{"formula": "TiTaN2", "sg": "I41/amd, #141", "case": "fluorine interstitial (F_i), under 1 bar each of HF and H2, if no compound forms", "xc": "PBEsol on rescaled r2SCAN geometries", "remark": "not checked against measurements; the real crystal is probably full of vacancies, unlike this ideal one", "log₁₀ c_eq (dissolved F atoms per host atom, T = 100 °C)": -70.7, "log₁₀ c_eq (dissolved F atoms per host atom, T = 400 °C)": -41.1, "log₁₀ c_eq (dissolved F atoms per host atom, T = 800 °C)": -27.3}
{"formula": "InGaZnO4", "sg": "P2/m", "case": "Ga on Zn's site next to interstitial O, with its cations ordered, net spin 1 μB at charge 0 and 0 μB at charge -1", "xc": "HISS", "remark": "one charge is never the lowest (negative U)", "mass-weighted displacement ΔQ between charge states 0 and -1 [amu^½ Å]": 4.14, "largest shift in atomic position between the relaxed 0 and -1 charge states [angstrom]": 0.30}
{"formula": "amorphous In-Ga-Zn oxide (In:Ga:Zn = 3:1:1)", "case": "O atom (bonded to 2 In, 1 Ga and 1 Zn; to 2 In and 1 Zn without the defect; 2.47 Å from the defect) at an O vacancy with one H 2.8 Å away (charge -1; as H on metal; the missing O was bonded to 3 In; the metals nearest to the vacant site are In at 1.6 Å, In at 1.8 Å, In at 2.3 Å, In at 3.2 Å and Ga at 3.6 Å)", "xc": "r²SCAN", "remark": "not checked against measurements; a learned potential made the glass; it may ionize in a larger cell; metals trap two of the electrons, and in HSE06 such forms are almost never as stable as charge +1; without the cell's charged background, about 0.2 eV higher per unit of positive charge; with the core hole its sign may differ", "O 1s BE shift (initial state only) vs. mean O BE of the defect-free film [eV]": -0.15, "defect-induced initial-state shift in the O 1s binding energy of the same atom [eV]": -0.19}
{"formula": "HfZrO4", "sg": "Pc", "case": "F on O's site next to Ta on Hf's site, polar orthorhombic phase, Hf and Zr in alternate (001) planes, charge -1, spin 1/2, on the O site with 2 Hf and 2 Zr at a mean 2.19 Å, about C1 symmetry, nucleus: O with 2 Zr at 2.04 to 2.21 Å and 1 Hf at 2.11 Å, 3.56 Å from the atom with the most spin", "xc": "PBEsol on HSE06 geometries", "remark": "this charge is never the stable one", "isotropic ¹⁷O hyperfine constant A_iso [MHz]": -8.13, "A_dip(¹⁷O) (A∥ = A_iso + 2A_dip) [MHz]": -2.72, "¹⁷O NQCC [MHz]": 1.21, "Voronoi spin population of the atom [electrons]": 0.038}
{"formula": "gallium vacancy in the vicinity of the interface between a pseudomorphic Al0.25Ga0.75N layer and GaN(0001)", "case": "1.0 Å into the Al0.25Ga0.75N from interface 2, the N face, (000-1), of GaN against Al0.25Ga0.75N, at a site bonded to 4 N", "xc": "TASK", "remark": "one site in one model; the defect moves or rebonds away from this site; not converged with the cell's size; a broken-symmetry spin state; the same calculation in HSE06 missed its lab check", "disproportionation energy U_eff for 2 D^q → D^(q+1) + D^(q−1), q = +2 [eV]": -0.89}
{"formula": "unsupported (001) nanosheet comprising 6 cationic layers of orthorhombic Pca21-Hf0.5Zr0.5O2", "case": "polar axis c, Hf and Zr in alternate planes, 1×2 cell, with 2 × (OH⁻ added on the positive face and H⁺ added on the negative face), doped with 1 Ce for Hf per 53 Å² cell, dopants in the outermost cation layer at the polarization's positive face", "xc": "r2SCAN+rVV10", "remark": "not checked against measurements", "E_sol per Ce (fluorite CeO2 → monoclinic HfO2) [eV per Ce]": -0.291}
{"formula": "In-Ga-Zn oxide (amorphous, 1:2:1 metal atomic ratio)", "case": "O atom (neighbours Ga at 1.89 Å (which has 4 O), Ga at 1.90 Å (4 O), Ga at 1.96 Å (3 O); 2.48 Å from the defect) at an O vacancy holding one H (charge 0; as H on metal; the missing O was bonded to 1 In, 1 Ga and 1 Zn; nearest metals Ga at 1.8 Å, Zn at 2.2 Å, In at 2.5 Å, Zn at 3.2 Å and Ga at 3.2 Å)", "xc": "LAK on r2SCAN geometries", "remark": "a learned potential made the glass; this form is never the stable one in HSE06", "atomic s spin population ρ_s in the PAW sphere [electrons]": 0.012, "p-electron spin moment of the atom within its PAW sphere [electrons]": 0.063}
{"formula": "In-Ga-Zn oxide (amorphous, 5:1:6 metal atomic ratio)", "case": "O atom (bonded to 1 In and 3 Zn at 1.90 to 2.38 Å), defect-free, quenched sample 7", "xc": "r2SCAN with semicore states", "remark": "such values missed their lab check; a learned potential made the glass", "¹⁷O quadrupole coupling constant (C_Q) [MHz]": -2.65}
{"formula": "HfSiO4", "sg": "I41/amd", "case": "Se on O's site", "xc": "HSE06", "remark": "an unsure finite-size correction; the host's gap may be too narrow", "(6+/4+) charge transition level above the VBM [eV]": 1.35, "(6+/4+) charge transition level below the CBM [eV]": 5.90}
{"formula": "aqueous-phase [TiO(C6H5NO2)(H2O)4]2+", "case": "distorted octahedral, singlet, ligand bound by 1 carboxyl O, protonated at ring N; ligand, in any protonation state: picolinate", "xc": "B3LYP-D4/C-PCM with no outer waters", "internuclear distance between the most positively charged H and the O bonded to it [angstrom]": 0.972, "zero-point energy correction [kJ mol⁻¹]": 547.9, "number of atoms directly bonded to the titanium atom": 6}
{"formula": "adsorbed ClF3 on Si(111):Cl with every surface Si site bearing one Cl", "case": "coverage 0.87 per nm², intact", "xc": "r2SCAN+rVV10", "remark": "at best metastable, as a reacted form is lower in r2SCAN+rVV10", "adsorbate net charge from Bader analysis [e]": -0.04, "vacuum level shift upon adsorption [eV]": 0.26}
{"formula": "rutile TiO2", "sg": "P42/mnm, #136", "case": "copper-for-titanium substitution (CuTi), net spin 3 μB at charge 0 and 2 μB at charge -1", "xc": "HSE06", "remark": "the same atoms are lower as another defect; depends on the cell's size; the host also self-traps holes; from an extrapolated curve; such barriers missed their lab check, and real ones can be far lower", "classical hole trapping barrier from configuration-coordinate potential energy curves, defect charge -1 before capture [eV]": 0.14, "Marcus hole-capture barrier, q = -1 [eV]": 0.12}
{"formula": "interfacial Zn in the Mo(110)/Ti-TiN(111) coincidence interface (Ti-terminated TiN)", "case": "one solute atom per 0.98 nm², matched at 14:13 surface cells, rotated by 0.8°, TiN strained by 0.2% and -2.7%", "xc": "r²SCAN", "remark": "not checked against measurements; an idealized interface, with no sites tried inside the TiN", "minimum segregation energy over all sites, relative to a substitutional site in bulk Mo (negative if bound) [eV]": -0.33}
{"formula": "amorphous In-Ga-Zn oxide (In:Ga:Zn = 2:1:2)", "case": "nearest metal to an H on metal at interstitial H (charge -1)", "xc": "LAK on r2SCAN geometries", "remark": "such values missed their lab check; a learned potential made the glass; some sites include a lasting rearrangement of the glass; most sites probably have a lower form", "magnitude of the ⁶⁷Zn quadrupole coupling constant C_Q, averaged over 16 sites where the metal is Zn [MHz]": 19.7, "unsigned ⁶⁷Zn QCC (C_Q), min. over 16 Zn sites [MHz]": 5.3, "largest absolute ⁶⁷Zn quadrupole coupling constant C_Q among 16 sites occupied by Zn [MHz]": 38.1, "1σ variation over 16 Zn sites in the unsigned ⁶⁷Zn NMR quadrupolar coupling C_Q [MHz]": 8.2, "⁶⁷Zn quadrupole coupling constant magnitude C_Q averaged over the 12 sites where the ⁶⁷Zn bonds to 3 O and 1 H [MHz]": 18.3, "⁶⁷Zn quadrupole coupling constant magnitude C_Q averaged over the 4 sites where the ⁶⁷Zn bonds to 4 O and 1 H [MHz]": 24.0}
{"formula": "In-Ga-Zn oxide (amorphous, 10:1:1 metal atomic ratio)", "case": "O atom (bonded to 2 In and 1 Ga at 1.84 to 2.15 Å), defect-free, quenched sample 7", "xc": "r2SCAN with semicore states", "remark": "such values missed their lab check; a learned potential made the glass", "¹⁷O quadrupole coupling constant (C_Q) [MHz]": 5.01}
{"formula": "neutral hydrolysis of the Si–O bond in the Zr silicate model cluster SiF3-OZr(OH)3 in water", "case": "3 further explicit waters, in pure water, associative path", "xc": "ωB97M-V/C-PCM//B3LYP-D4", "remark": "this method missed its lab check; the change with temperature is unreliable; the metal has fewer neighbors than in many solids, so may react far more easily than its film; the metal may hold too few waters; forms with a further bridge, which can be much lower, were left out", "log10 of the pseudo-first-order Eyring rate constant per bond in s⁻¹ at 80 °C in pure water": 5.5, "log10 of the pseudo-first-order Eyring rate constant per bond in s⁻¹ at 160 °C in pure water": 6.4}
{"formula": "GeSe2 glass", "case": "reaction Ge-Se + NH3 → Ge-NH2 + H-Se of one molecule with one Ge-Se bond, at one 2.4 Å bond picked as typical, with the attacked Ge bonded to 4 Se, and the leaving Se to 2 Ge at an angle of 101° to the bond", "xc": "PBE0-D3(BJ) on r2SCAN+rVV10 geometries", "remark": "the same calculation in r2SCAN+rVV10 missed its lab check on reaction energies; a learned potential made the glass", "energy of the product minus that of the free molecule plus the empty glass [eV]": 0.87}
{"formula": "beta-SiC", "case": "boron-for-carbon substitution (BC), net spin 1 μB at charge 0 and 0 μB at charge -1", "xc": "DD-r2SCAN", "remark": "the carrier changes its orbital on the way; from an extrapolated curve; such barriers missed their lab check, and real ones can be far lower", "classical hole trapping barrier from configuration-coordinate potential energy curves, defect charge -1 before capture [eV]": 0.16}
{"formula": "amorphous In-Ga-Zn oxide (In:Ga:Zn = 1:1:2)", "case": "O atom (bonded to 2 In and 2 Zn; 3.13 Å from the defect) at interstitial H (charge -1; as H on metal; nearest metals Zn at 1.8 Å, Zn at 1.8 Å, Zn at 2.5 Å, Zn at 2.7 Å and In at 3.0 Å)", "xc": "r²SCAN", "remark": "such values missed their lab check; a learned potential made the glass; usually not the lowest form at this charge", "¹⁷O quadrupole coupling constant (C_Q) [MHz]": 1.91, "η (EFG)": 0.35}
{"formula": "antiferrodistortive SrTiO3", "case": "osmium-for-titanium substitution (OsTi), charge +4, atom: Ti with 6 O at 1.92 to 2.01 Å, 5.5 Å from the defect", "xc": "PBEsol ΔSCF on r2SCAN geometries", "remark": "such values missed their lab check, which had only other elements", "Ti 2p core-level binding energy shift from the defect-free crystal [eV]": 0.12}
{"formula": "initially bare ZrN(100), after adsorbing 2.4 Br per nm²", "case": "reaction HBr(g) → Br(surface) + 1/2 H2(g), 0.84 nm² cell", "xc": "RPBE//r2SCAN+rVV10", "remark": "not checked against measurements", "average reaction energy from zero to this coverage [eV]": -1.98}
{"formula": "amorphous In-Zn oxide (In:Zn = 1:3)", "case": "O atom (bonded to 2 In and 2 Zn at 2.04 to 2.17 Å), defect-free, quenched sample 5", "xc": "r2SCAN with semicore states", "remark": "such values missed their lab check; a learned potential made the glass; the sign means little, as η is near 1", "¹⁷O quadrupole coupling constant (C_Q) [MHz]": 2.48}
{"formula": "surface reaction AlF_ad → Al_ad + F_ad on the Al termination of Ni2Al3(10-11)", "xc": "rev-vdW-DF2", "remark": "this method missed its lab check", "transition-state energy relative to the adsorbed reactant [eV]": 0.62, "E_TS − E(gas-phase reactant) [eV]": -1.41}
{"formula": "amorphous In-Ga-Zn oxide (In:Ga:Zn = 1:3:2)", "case": "O atom (bonded to 2 Ga and 1 Zn; 3.82 Å from the defect) at interstitial H (charge -1; as a hydroxyl; nearest metals Ga at 2.5 Å, Zn at 2.5 Å, Zn at 2.6 Å, Ga at 2.7 Å and In at 2.9 Å)", "xc": "LAK on r2SCAN geometries", "remark": "such values missed their lab check; a learned potential made the glass; metals trap two of the electrons, and in HSE06 such forms are almost never as stable as charge +1; includes a lasting rearrangement of the glass; the sign means little, as η is near 1", "¹⁷O quadrupole coupling constant (C_Q) [MHz]": 5.26}